Simulation summary

formula, space group, case, method, result
BaSrZr₂O₆, "P4/mmm, no. 123", -, DFT-PBEsol, a-axis length 4.162 angstrom; c-axis lattice parameter 8.323 angstrom; ρ 5.798 g/cm^3; average nearest-neighbor distance 2.244 angstrom; mean bond length at the Zr site for 6-fold coordination 2.081 angstrom
ScInO₃, "R3̄, no. 148", -, DFT-PBEsol, a-axis length 5.418 angstrom; c-axis lattice parameter 14.37 angstrom; ρ 5.667 g/cm^3; average nearest-neighbor distance 2.075 angstrom; mean bond length at the Sc site for 6-fold coordination 2.124 angstrom
Ti₂Te₃S, -, ultrathin sheet, DFT-PBEsol, a-axis length 3.391 angstrom; length of lattice vector b 6.269 angstrom; average nearest-neighbor distance 2.573 angstrom; vertical distance between the top and bottom atoms 3.802 angstrom; mean bond length at the Ti site for 6-fold coordination 2.683 angstrom
hexagonal gallium monophosphide, -, "Cd on the Ga site, dopant: Cd, 5.56%", DFT-PBEsol, a-axis length 3.837 angstrom; c-axis lattice parameter 6.357 angstrom; average distance from the dopant site to its 4 nearest neighbors 2.485 angstrom; relative variation of the volume per atom 1.008 %
Mo₂S₃Se, "P3̄m1, no. 164", -, r²SCAN+D3(BJ), a-axis length 3.201 angstrom; c-axis lattice parameter 24.99 angstrom
TaVC, "P3m1, no. 156", -, DFT-PBE, a-axis length 3.023 angstrom; c-axis lattice parameter 4.740 angstrom
t-platinum dibismuthide, -, "Pb on the Bi site (site 3 of 3), dopant: Pb, 5.56%", DFT-PBE, a-axis length 6.698 angstrom; c-axis lattice parameter 6.274 angstrom; average distance from the dopant site to its 3 nearest neighbors 2.924 angstrom; relative variation of the volume per atom -0.084 %
Hf₃Ti₂MoN₆, "Pm, no. 6", -, DFT-r2SCAN, "a-axis length 5.449 angstrom; length of lattice vector b 3.117 angstrom; c-axis lattice parameter 7.543 angstrom; ∠(a, c) of the conventional cell 90.04 deg"
PdCoOS, "R3m, no. 160", -, DFT-PBEsol, a-axis length 3.018 angstrom; c-axis lattice parameter 19.06 angstrom
Nb3V2CN4, Amm2, -, DFT-r2SCAN, a-axis length 2.791 angstrom; length of lattice vector b 2.901 angstrom; c-axis lattice parameter 24.93 angstrom
GaAlNAs, "Pmc2₁, no. 26", "O on the N site, dopant: O, 25%", DFT-PBE, a-axis length 3.608 angstrom; length of lattice vector b 6.249 angstrom; c-axis lattice parameter 5.924 angstrom; average distance from the dopant site to its 4 nearest neighbors 2.087 angstrom; relative variation of the volume per atom 1.709 %
PdAu, R-3m, "Pt substituting for Au, under +1% of biaxial strain in the (0001) plane ({111} on the underlying cubic axes), 6.25% Pt", DFT-PBEsol, a-axis length 2.846 angstrom; c-axis lattice parameter 13.55 angstrom; average distance from the dopant site to its 12 nearest neighbors 2.803 angstrom; relative variation of the volume per atom -0.202 %
YSc₂InN₄, "C2/m, no. 12", -, DFT-PBE, a-axis length 10.96 angstrom; length of lattice vector b 3.308 angstrom; c-axis lattice parameter 5.677 angstrom
ZrO2, P42/nmc, "Sc substituting for Zr, 1 in 8", DFT-PBE, a-axis length 3.639 angstrom; c-axis lattice parameter 5.228 angstrom; average distance from the dopant site to its 4 nearest neighbors 2.100 angstrom; relative variation of the volume per atom -0.111 %
B₃PSb₂, "P3m1, no. 156", +1% biaxial strain in the (0001) plane ({111} of the parent cubic lattice), DFT-PBEsol, a-axis length 3.580 angstrom; c-axis lattice parameter 8.653 angstrom
Si₄GeC₃, "Cmm2, no. 35", biaxially strained by -3% in the ordered crystal's own (110) plane, DFT-PBE, a-axis length 6.442 angstrom; length of lattice vector b 6.752 angstrom; c-axis lattice parameter 4.555 angstrom